Simulation summary

non-crystalline Si0.68Ca0.32O0.893N0.525
functional: r2SCAN+rVV10
remark: a learned potential made the glass
material density: 2.825 g/cm3
elastic modulus: 108 GPa
mean cation coordination number: 4.59
bond length averaged over all bonds: 1.985 angstrom
ΔE_form: -2.40 eV/atom

non-crystalline Ga23Sb7Se70
functional: r2SCAN+rVV10
remark: a learned potential made the glass
material density: 4.694 g/cm3
elastic modulus: 22.0 GPa
bond length averaged over all bonds: 2.462 angstrom
ΔE_form: -0.344 eV/atom

amorphous Fe63B29W8
functional: DFT-r2SCAN
remark: a learned potential made the glass
material density: 8.597 g/cm3
mean coordination number: 12.0
bond length averaged over all bonds: 2.442 angstrom
ΔE_form: 0.0397 eV/atom

amorphous Nb32Pb7Te61 oxide
functional: r2SCAN+rVV10
remark: a learned potential made the glass
material density: 5.401 g/cm3
elastic modulus: 53.2 GPa
mean cation coordination number: 4.73
bond length averaged over all bonds: 2.017 angstrom
ΔE_form: -1.75 eV/atom

non-crystalline 56.2Ta2O5–31.2HfO2–12.5TiO2 (mol%)
functional: r2SCAN+rVV10
remark: a learned potential made the glass
material density: 7.476 g/cm3
elastic modulus: 92.1 GPa
mean cation coordination number: 5.72
bond length averaged over all bonds: 1.985 angstrom
ΔE_form: -3.15 eV/atom

non-crystalline 38.3Al2O3–34MgO–24.1SiO2–3.5B2O3 (mol%)
functional: r2SCAN+rVV10
remark: a learned potential made the glass
material density: 2.924 g/cm3
elastic modulus: 125 GPa
mean cation coordination number: 4.47
bond length averaged over all bonds: 1.823 angstrom
ΔE_form: -3.09 eV/atom

non-crystalline 90.5In2O3–9.5MgO (mol%)
functional: r2SCAN+rVV10
remark: a learned potential made the glass
material density: 6.720 g/cm3
elastic modulus: 102 GPa
mean cation coordination number: 5.55
bond length averaged over all bonds: 2.157 angstrom
ΔE_form: -1.81 eV/atom

non-crystalline As7Te73Se20
functional: r2SCAN+rVV10
remark: a learned potential made the glass
material density: 5.471 g/cm3
elastic modulus: 18.6 GPa
mean coordination number: 2.29
bond length averaged over all bonds: 2.731 angstrom
ΔE_form: 0.106 eV/atom

non-crystalline As40Se32Te28
functional: r2SCAN+rVV10
remark: a learned potential made the glass
material density: 4.908 g/cm3
elastic modulus: 16.9 GPa
mean coordination number: 2.43
ΔE_form: 0.0408 eV/atom

non-crystalline 47.1Al2O3–52.9MgO (mol%)
functional: r2SCAN+rVV10
remark: a learned potential made the glass
material density: 3.019 g/cm3
elastic modulus: 132 GPa
mean cation coordination number: 4.57
bond length averaged over all bonds: 1.886 angstrom
ΔE_form: -3.13 eV/atom

non-crystalline 67ZrO2-33HfO2 (mol%)
functional: r2SCAN+rVV10
remark: a learned potential made the glass
material density: 6.859 g/cm3
elastic modulus: 140 GPa
mean cation coordination number: 6.53
bond length averaged over all bonds: 2.124 angstrom
ΔE_form: -3.68 eV/atom

non-crystalline Ge25Sn12Te63
functional: r2SCAN+rVV10
remark: a learned potential made the glass
material density: 5.651 g/cm3
elastic modulus: 24.8 GPa
mean coordination number: 2.85
bond length averaged over all bonds: 2.788 angstrom
ΔE_form: 0.000536 eV/atom

non-crystalline 88.7In2O3–11.3SiO2 (mol%)
functional: r2SCAN+rVV10
remark: a learned potential made the glass
material density: 6.626 g/cm3
elastic modulus: 110 GPa
mean cation coordination number: 5.51
bond length averaged over all bonds: 2.138 angstrom
ΔE_form: -1.87 eV/atom

non-crystalline 44GeO2-37TiO2-19SiO2 (mol%)
functional: r2SCAN+rVV10
remark: a learned potential made the glass
material density: 3.275 g/cm3
elastic modulus: 54.1 GPa
mean cation coordination number: 4.28
bond length averaged over all bonds: 1.763 angstrom
ΔE_form: -2.51 eV/atom

non-crystalline Ge37In20S30Te13
functional: r2SCAN+rVV10
remark: a learned potential made the glass
material density: 4.895 g/cm3
elastic modulus: 39.0 GPa
mean coordination number: 3.35
bond length averaged over all bonds: 2.594 angstrom
ΔE_form: -0.190 eV/atom

non-crystalline 49.2In2O3–41.3GeO2–9.5Ga2O3 (mol%)
functional: r2SCAN+rVV10
remark: a learned potential made the glass
material density: 6.050 g/cm3
elastic modulus: 100 GPa
mean cation coordination number: 5.23
bond length averaged over all bonds: 2.051 angstrom
ΔE_form: -1.81 eV/atom

non-crystalline HfO0.8N0.8
functional: r2SCAN+rVV10
remark: a learned potential made the glass
material density: 10.09 g/cm3
elastic modulus: 163 GPa
mean cation coordination number: 5.90
bond length averaged over all bonds: 2.136 angstrom
ΔE_form: -2.68 eV/atom

amorphous Sn53In24Ge23 oxide
functional: r2SCAN+rVV10
remark: a learned potential made the glass
material density: 6.243 g/cm3
elastic modulus: 107 GPa
mean cation coordination number: 5.52
bond length averaged over all bonds: 2.036 angstrom
ΔE_form: -1.74 eV/atom

non-crystalline Si0.67B0.27La0.06O0.752N0.722
functional: r2SCAN+rVV10
remark: a learned potential made the glass
material density: 2.795 g/cm3
elastic modulus: 117 GPa
mean cation coordination number: 3.84
bond length averaged over all bonds: 1.720 angstrom
ΔE_form: -1.90 eV/atom

non-crystalline 30.1Ta2O5–60.1ZrO2–9.8Y2O3 (mol%)
functional: r2SCAN+rVV10
remark: a learned potential made the glass
material density: 6.642 g/cm3
elastic modulus: 115 GPa
mean cation coordination number: 6.22
bond length averaged over all bonds: 2.097 angstrom
ΔE_form: -3.40 eV/atom

amorphous Hf53Ba35Zr12 oxide
functional: r2SCAN+rVV10
remark: a learned potential made the glass
material density: 7.136 g/cm3
elastic modulus: 78.1 GPa
mean cation coordination number: 6.35
bond length averaged over all bonds: 2.361 angstrom
ΔE_form: -3.57 eV/atom

a-Ni50B37Ta13
functional: DFT-r2SCAN
remark: a learned potential made the glass
material density: 9.743 g/cm3
bond length averaged over all bonds: 2.370 angstrom
ΔE_form: -0.232 eV/atom

non-crystalline 41.8In2O3–31.2SiO2–27SnO2 (mol%)
functional: r2SCAN+rVV10
remark: a learned potential made the glass
material density: 5.913 g/cm3
elastic modulus: 97.5 GPa
mean cation coordination number: 5.31
bond length averaged over all bonds: 2.052 angstrom
ΔE_form: -2.05 eV/atom

non-crystalline 41.4Ta2O5–14.8Ga2O3–26.6GeO2–17.2ZrO2 (mol%)
functional: r2SCAN+rVV10
remark: a learned potential made the glass
material density: 6.266 g/cm3
elastic modulus: 86.4 GPa
mean cation coordination number: 5.28
bond length averaged over all bonds: 1.942 angstrom
ΔE_form: -2.71 eV/atom